Crystal; System; Method; Remark; E_rem, lowest value among the sites found, any ligands sourced from the surface [eV]
clean Rh(111) surface after uptake of 8.0 O atoms/nm²; removal of one surface atom as RhO2(g), surface unit cell of 0.75 nm²; rev-vdW-DF2//r2SCAN+rVV10; "not checked against measurements; an upper bound; r2SCAN+rVV10's magnetism here may be an artefact"; 5.85
initially unpassivated, dimerized silicon (100) in the buckled p(2×2) structure, after adsorbing 1.7 sulfur atoms per nm²; removal of one surface atom as Si(g), surface unit cell of 1.18 nm²; HSE06//r2SCAN+rVV10; "not checked against measurements; an upper bound"; 5.18
initially bare cubic TaN(100), after replacing 2.6 N per nm² by 2 O each; removal of one surface atom as NO(g), surface unit cell of 0.77 nm²; r2SCAN+rVV10; "not checked against measurements; a rebuilt layer, which a real surface needn't reach; an upper bound; r2SCAN+rVV10's magnetism here may be an artefact; the starting surface has a lower form"; 8.20
initially bare Ge(100), with buckled dimers (p(2×2)), after adsorbing 6.3 S per nm²; removal of one surface atom as Ge(g), 1.28 nm² cell; HSE06//r2SCAN+rVV10; "not checked against measurements; a rebuilt layer, which a real surface needn't reach; an upper bound"; 4.67
H-terminated 4H-SiC(0001) (one H per top Si) with 9.2 H per nm² replaced by I; removal of one surface atom as SiI4(g), surface unit cell of 0.98 nm²; HSE06//r2SCAN+rVV10; "not checked against measurements; a rebuilt layer, which a real surface needn't reach; an upper bound; on the hexagonally stacked one of this polytype's two terraces"; -0.01
tetragonal SrTiO3(001), SrO-ended, hydroxylated and restructured, bearing OH bridged between two Sr as well as lattice OH, with 1.7 HF nm⁻² adsorbed; removal of one surface atom as H2O(g), surface unit cell of 1.21 nm²; HSE06//r2SCAN+rVV10; "not checked against measurements; an upper bound"; 0.97
HBr-treated bixbyite Y2O3(111) (bare before treatment, 1.5 HBr/nm² adsorbed); removal of one surface atom as H2O(g), surface unit cell of 1.94 nm²; rev-vdW-DF2//r2SCAN+rVV10; "not checked against measurements; an upper bound"; 3.22
Cl-adsorbed GaAs(110) (θ = 17.7 Cl/nm², initially adsorbate-free surface); removal of one surface atom as GaCl3(g), surface unit cell of 1.35 nm²; rev-vdW-DF2//r2SCAN+rVV10; "not checked against measurements; a rebuilt layer, which a real surface needn't reach; an upper bound"; 0.71
HBr-modified α-MoO3(010) (7.0 molecules/nm² adsorbed on the bare surface); removal of one surface atom as H2O(g), surface unit cell of 1.29 nm²; RPBE//r2SCAN+rVV10; "not checked against measurements; a rebuilt layer, which a real surface needn't reach; an upper bound; the slab may be too thin"; 0.11
clean (110) surface of InP following HCl adsorption to a coverage of 8.2 molecules/nm²; removal of one surface atom as InCl3(g), surface unit cell of 1.47 nm²; HSE06//r2SCAN+rVV10; "not checked against measurements; a rebuilt layer, which a real surface needn't reach; an upper bound"; 1.39
clean Ag(111) surface after uptake of 3.5 F atoms/nm²; removal of one surface atom as Ag(g), surface unit cell of 0.86 nm²; r2SCAN+rVV10; "not checked against measurements; an upper bound"; 3.67
F-adsorbed ZrN(100) (θ = 14.3 F/nm², initially adsorbate-free surface); removal of one surface atom as ZrF(g), surface unit cell of 0.84 nm²; rev-vdW-DF2//r2SCAN+rVV10; "not checked against measurements; a rebuilt layer, which a real surface needn't reach; an upper bound; the slab may be too thin"; 8.37
clean (10-10) surface of GaN following HBr adsorption to a coverage of 4.1 molecules/nm²; removal of one surface atom as NH3(g), surface unit cell of 0.99 nm²; HSE06//r2SCAN+rVV10; "not checked against measurements; an upper bound"; 5.75
diamond(100)-(2×1), with one H on each dimer atom, after replacing 11.9 H per nm² by Br; removal of one surface atom as CBr2(g), 1.01 nm² cell; r2SCAN+rVV10; "not checked against measurements; a rebuilt layer, which a real surface needn't reach; an upper bound"; 6.09
fluorinated anatase TiO2(101), with 5.2 terminal F and 5.2 bridging F per nm², after adsorbing 3.4 HF per nm²; removal of one surface atom as H2O(g), surface unit cell of 1.16 nm²; r2SCAN+rVV10; "not checked against measurements; a rebuilt layer, which a real surface needn't reach; an upper bound"; 1.29
β-Si3N4(0001) with 6.0 F and 6.0 NH per nm², after adsorbing 2.7 HF per nm²; removal of one surface atom as NH3(g), 1.50 nm² cell; rev-vdW-DF2//r2SCAN+rVV10; "not checked against measurements; a rebuilt layer, which a real surface needn't reach; an upper bound"; 1.06